monoclinic Cu3Ga3Te4Se2 (space group C2), substitutional nickel on the copper site
functional: the study of a defect (r2SCAN+rVV10, along one configuration coordinate)
room-temperature spectral width of the acceptor emission: 0.11 eV